AgFe2SbTe4 [Fmm2]
functional: HSE06
remark: not the ground state
net magnetic moment μ: 1.0 μB/atom

MgVBr6 [R-3], -1.5% biaxial strain in the (0001) plane
functional: r2SCAN
unit-cell parameter a: 6.369 Å
unit-cell parameter c: 17.66 Å
crystal density: 4.453 g/cm3
average nearest-neighbor distance ⟨dNN⟩: 2.510 Å
minimum first-shell distance around Mg: 2.666 Å
maximum first-shell bond length around magnesium: 2.666 Å

Ti3Cu2NiGa2Al [No. 38]
functional: r2SCAN
crystal density: 6.487 g/cm3
average nearest-neighbor distance ⟨dNN⟩: 2.514 Å
unit-cell parameter a: 3.092 Å
lattice parameter b: 11.95 Å
unit-cell parameter c: 6.868 Å
avg. NN distance at the Cu site (11 neighbors): 2.692 Å

Ge6Se5Te [No. 12], uniaxial ε_[010] = +1%, ε⊥ = 0
functional: MACE-MPA-0 (machine-learned potential)
strain energy per atom: 0.617 meV per atom
uniaxial stress (tension positive): 0.822 GPa